First-principles data

| crystal | case | theory | remark | shortest bond from adsorbate Zr to surface Mo [Å] | shortest bond from adsorbate Cl to surface Mo [Å] | largest Zr-Cl bond length change, adsorbed minus free molecule [Å] |
|---|---|---|---|---|---|---|
| ZrCl4 on clean β-Mo2N(001) | molecular adsorption, coverage 0.69 nm⁻² | r2SCAN+rVV10 | the surface is metastable, as it has a lower form | 2.94 | 2.52 | 0.197 |